Simulation summary

Ac2GaN3 (C2/c, no. 15) | r2SCAN | mean atomic volume 17.0 Å3/atom